DFT results

Crystal  Case  Functional  Remark  Quadrupole coupling C_Q of ¹⁷O [MHz]  Field-gradient asymmetry η
In-Ga-Zn oxide (amorphous, 3:1:2 metal atomic ratio)  O atom (of a hydroxyl; neighbours Zn at 2.00 Å (which has 4 O), In at 2.10 Å (5 O), Zn at 2.47 Å (4 O); H at 0.978 Å; 0.98 Å from the defect) at interstitial H (charge -1; as a hydroxyl; nearest metals In at 2.4 Å, In at 2.5 Å, Ga at 2.6 Å, Zn at 2.7 Å and Zn at 2.8 Å)  LAK on r2SCAN geometries  such values missed their lab check; a learned potential made the glass; metals trap two of the electrons, and in HSE06 such forms are almost never as stable as charge +1  -5.56  0.75